First-principles data

PBEsol run on Cs2GeF2BrCl3 [Fmm2] finished: me* = 0.69 m₀
vdW-DF3-opt1 run on CsMg2Cd2As3 [Pmmm], neutral Vac_{As} defect (4-fold site), 32-atom cell, from the pure elements (remark: doubtful: it includes the strain energy of another functional's geometry) finished: formation energy E_f = 2.03 eV
r2SCAN run on RuRhCoAl(11-20) surface [P3m1], 8.2 Å film finished: WF = 4.31 eV
r2SCAN run on Ca2NiWO6 [P21/c] finished: enthalpy of formation = -2.63 eV/atom
r2SCAN run on Mg2CrCo3S8 [R-3m], neutral Cr_{Co} defect, 28-atom cell, from the pure elements (remark: not the ground state) finished: formation energy E_f = -1.50 eV
PBEsol+DMFT run on Co2FeAl [Fm-3m], Mo_{Fe} defect, 1 in 8 finished: largest local d moment surviving at long times in the paramagnet = 2.538 μB, instantaneous d-shell moment (maximum over sites) = 2.754 μB
LDA run on ZrHgS2(100) surface [C2/c], 15.5 Å film finished: WF = 5.37 eV
TASK run on LiBaSr3Bi3O12 [R-3m] finished: me* = 0.42 m₀
AM05 run on TiHf8 [P6/mmm] finished: near-Fermi-level density of states (DOS, window half-width ≈ 0.4 eV) = 0.988 states/eV per atom
PET-OMat-S (machine-learned potential) run on Sc2Cu2Zn3 [C2/m], Al_{Zn} defect (12-fold site), 1 in 12 finished: substitution energy = -0.22 eV
OFR2 run on Nb6Mo5Al [C2/m], neutral Nb vacancy (next to 1 Al, 7 Mo and 6 Nb), 24-atom cell finished: near-Fermi-level density of states (DOS, window half-width ≈ 0.4 eV) = 0.796 states/eV per atom
PBEsol+DMFT run on Ti4NiAl7(001) surface [Immm], 12.0 Å film finished: largest local d moment surviving at long times in the paramagnet = 0.457 μB, instantaneous d-shell moment (maximum over sites) = 1.723 μB, QP mass enhancement = 1.302
r2SCAN run on Ba3Au4(100) surface [Immm], 10.9 Å film finished: γ_surf = 0.69 J/m^2
r2SCAN+D3(BJ) run on SnZnTe2 [P6_3mc], 2D sheet, 1 layer (remark: doubtful) finished: electron affinity (EA) = 4.69 eV
WC run on VCr4Al, (101) film, about 8 Å thick, with Fe for the outermost Cr (remark: doubtful) finished: WF = 4.04 eV
LDA run on IrRhGe4 [I41/amd], (110) surface, 8.3 Å film finished: WF = 4.77 eV